Computed values

Formula; Case; Method; Remark; Conversion-step reaction energy (negative = exothermic) [eV]
a-SiO2, 1.4 free OH per square nanometre; reaction Si* + WCl6(g) → [1 W in Si's place, with 2 Cl adsorbed]* + SiCl4(g) at a top Si atom (originally bonded to 4 O), surface unit cell of 1.45 nm²; ωB97M-V//r²SCAN+rVV10; "not checked against measurements; a state may be metastable; another Si also takes a fifth neighbour, which the equation doesn't show; one patch of a glass that a learned potential made; the site is in a strained three-membered ring; the surface is metastable, as it has a lower form"; -1.67